Calculated properties

CsGaTe2 in C2/c, monoclinic, gap: HSE06, wavelength: 248, period: 100, width: 30, height: 150
functional: r²SCAN with the gap of HSE06, with independent particles
n (film, λ = 248 nm): 2.84
k (film, λ = 248 nm): 1.43

GdB3O6 in C2/c
functional: r2SCAN meta-GGA
B0: 133 GPa

SrTa4O8 in Cm, monoclinic
functional: r2SCAN meta-GGA
principal plasma energy ratio ħω_p,mid/ħω_p,max: 0.93
solar-weighted absorptance of a planar surface: 71 %
visible light transmittance of a film 200 nm thick: 8 %
−Re(ε)/Im(ε) at a wavelength of 555 nm: 0.00
spectral reflectance at 555 nm: 14 %
polarization contrast in reflectance at 555 nm: 7 points

Al2VS4 in R-3m
functional: r²SCAN+rVV10
theoretical band-gap energy: 0.87 eV